{"formula": "gaseous WO2F", "case": "name: fluorodioxotungsten", "xc": "binary-encounter-Bethe (BEB) theory on G0W0 levels//ωB97X-D3(BJ)", "remark": "not checked against measurements", "total electron-impact ionization cross section Q_ion(100 eV) [Å²]": 8.56, "total electron-impact ionization cross section Q_ion(200 eV) [Å²]": 7.45, "total electron-impact ionization cross section Q_ion(500 eV) [Å²]": 4.73, "total electron-impact ionization cross section Q_ion(1000 eV) [Å²]": 2.96}
{"formula": "gaseous CHF2I", "case": "name: difluoroiodomethane", "xc": "binary-encounter-Bethe (BEB) theory on G0W0 levels//ωB97X-D3(BJ)", "remark": "not checked against measurements", "total electron-impact ionization cross section Q_ion(100 eV) [Å²]": 9.02, "total electron-impact ionization cross section Q_ion(200 eV) [Å²]": 7.37, "total electron-impact ionization cross section Q_ion(500 eV) [Å²]": 4.47, "total electron-impact ionization cross section Q_ion(1000 eV) [Å²]": 2.76}
{"formula": "gaseous Al(iBu)Cl2", "case": "name: dichloro(isobutyl)aluminium", "xc": "binary-encounter-Bethe (BEB) theory on G0W0 levels//ωB97X-D3(BJ)", "remark": "not checked against measurements", "total electron-impact ionization cross section Q_ion(100 eV) [Å²]": 20.2, "total electron-impact ionization cross section Q_ion(200 eV) [Å²]": 15.6, "total electron-impact ionization cross section Q_ion(500 eV) [Å²]": 8.92, "total electron-impact ionization cross section Q_ion(1000 eV) [Å²]": 5.35}
{"formula": "gaseous Ga(OH)3", "case": "name: trihydroxogallium", "xc": "binary-encounter-Bethe (BEB) theory on G0W0 levels//ωB97X-D3(BJ)", "remark": "not checked against measurements", "total electron-impact ionization cross section Q_ion(100 eV) [Å²]": 8.84, "total electron-impact ionization cross section Q_ion(200 eV) [Å²]": 7.79, "total electron-impact ionization cross section Q_ion(500 eV) [Å²]": 5.09, "total electron-impact ionization cross section Q_ion(1000 eV) [Å²]": 3.26}
{"formula": "gaseous NCl2Br", "case": "name: bromodichloroamine", "xc": "binary-encounter-Bethe (BEB) theory on G0W0 levels//ωB97X-D3(BJ)", "remark": "not checked against measurements", "total electron-impact ionization cross section Q_ion(100 eV) [Å²]": 12.2, "total electron-impact ionization cross section Q_ion(200 eV) [Å²]": 9.41, "total electron-impact ionization cross section Q_ion(500 eV) [Å²]": 5.40, "total electron-impact ionization cross section Q_ion(1000 eV) [Å²]": 3.24}
{"formula": "gaseous AsCl3", "case": "name: arsenic trichloride", "xc": "binary-encounter-Bethe (BEB) theory on G0W0 levels//ωB97X-D3(BJ)", "remark": "not checked against measurements", "total electron-impact ionization cross section Q_ion(100 eV) [Å²]": 13.1, "total electron-impact ionization cross section Q_ion(200 eV) [Å²]": 9.95, "total electron-impact ionization cross section Q_ion(500 eV) [Å²]": 5.62, "total electron-impact ionization cross section Q_ion(1000 eV) [Å²]": 3.35}
{"formula": "gaseous CF2BrCF2Br", "case": "name: 1,2-dibromotetrafluoroethane", "xc": "binary-encounter-Bethe (BEB) theory on G0W0 levels//ωB97X-D3(BJ)", "remark": "not checked against measurements", "total electron-impact ionization cross section Q_ion(100 eV) [Å²]": 14.9, "total electron-impact ionization cross section Q_ion(200 eV) [Å²]": 12.6, "total electron-impact ionization cross section Q_ion(500 eV) [Å²]": 7.81, "total electron-impact ionization cross section Q_ion(1000 eV) [Å²]": 4.86}
{"formula": "gaseous AlO(OH)", "case": "name: hydroxooxoaluminium", "xc": "binary-encounter-Bethe (BEB) theory on G0W0 levels//ωB97X-D3(BJ)", "remark": "not checked against measurements", "total electron-impact ionization cross section Q_ion(100 eV) [Å²]": 6.78, "total electron-impact ionization cross section Q_ion(200 eV) [Å²]": 5.56, "total electron-impact ionization cross section Q_ion(500 eV) [Å²]": 3.35, "total electron-impact ionization cross section Q_ion(1000 eV) [Å²]": 2.05}
{"formula": "gaseous GeH3Br", "case": "name: bromogermane", "xc": "binary-encounter-Bethe (BEB) theory on G0W0 levels//ωB97X-D3(BJ)", "remark": "not checked against measurements", "total electron-impact ionization cross section Q_ion(100 eV) [Å²]": 8.36, "total electron-impact ionization cross section Q_ion(200 eV) [Å²]": 6.14, "total electron-impact ionization cross section Q_ion(500 eV) [Å²]": 3.38, "total electron-impact ionization cross section Q_ion(1000 eV) [Å²]": 2.00}
{"formula": "gaseous SiH2ClI", "case": "name: chloroiodosilane", "xc": "binary-encounter-Bethe (BEB) theory on G0W0 levels//ωB97X-D3(BJ)", "remark": "not checked against measurements", "total electron-impact ionization cross section Q_ion(100 eV) [Å²]": 11.6, "total electron-impact ionization cross section Q_ion(200 eV) [Å²]": 8.59, "total electron-impact ionization cross section Q_ion(500 eV) [Å²]": 4.75, "total electron-impact ionization cross section Q_ion(1000 eV) [Å²]": 2.81}
{"formula": "gaseous InCl3(NHMe2)", "case": "name: trichloro(dimethylamine)indium", "xc": "binary-encounter-Bethe (BEB) theory on G0W0 levels//ωB97X-D3(BJ)", "remark": "not checked against measurements", "total electron-impact ionization cross section Q_ion(100 eV) [Å²]": 21.8, "total electron-impact ionization cross section Q_ion(200 eV) [Å²]": 17.3, "total electron-impact ionization cross section Q_ion(500 eV) [Å²]": 10.2, "total electron-impact ionization cross section Q_ion(1000 eV) [Å²]": 6.24}